the reactant complex of the gas-phase oxidative addition Ni(PF3)3 + Si2H6 → Ni(SiH3)2(PF3)3, singlet by ωB97X-D3(BJ) → Si–Si distance (breaking bond) 2.32 Å, bond order (Mayer) of the cleaving Si–Si bond 0.93, Ni-Si distance, shorter of the reaction's new bonds 2.45 Å, Ni-Si Mayer index, shorter of the reaction's new bonds 0.45, Ni–Si distance for the longer bond formed in the reaction 3.51 Å, MBO of the longer Ni–Si bond formed by the reaction 0.05
InGaZnO4 quenched into the amorphous state at 3 K ps⁻¹, Zn atom (bonded to 4 O; 3.83 Å from the defect) at an O vacancy holding one H (charge -1; as H on metal; the missing O was bonded to 2 Ga and 1 Zn; nearest metals Ga at 1.6 Å, Zn at 1.7 Å, Ga at 2.1 Å, Ga at 3.1 Å and Zn at 3.5 Å) by r²SCAN (remark: not checked against measurements; a learned potential made the glass; it may ionize in a larger cell; metals trap two of the electrons, and in HSE06 such forms are almost never as stable as charge +1; without the cell's charged background, about 0.2 eV higher per unit of positive charge; with the core hole its sign may differ) → initial-state Zn 1s binding energy relative to the average for zinc in the defect-free film -0.35 eV, initial-state Zn 1s core-level binding energy shift relative to the same atom in the defect-free structure 0.02 eV
interstitial H in amorphous In-Ga-Zn-O with an In:Ga:Zn atomic ratio of 2:2:1, mean over O sites coordinated by 1 Ga and 2 Zn by r²SCAN (remark: a learned potential made the glass; not checked against measurements) → energy relative to the average O site, charge +1 -0.24 eV
ZnO:Se (wurtzite, 2.08% of anion sites substituted), fully relaxed Zn48O47Se supercell by r²SCAN+rVV10 (remark: not checked against measurements) → ε⊥^S (static, E ⊥ c) 8.91, clamped static relative permittivity along the c axis 9.77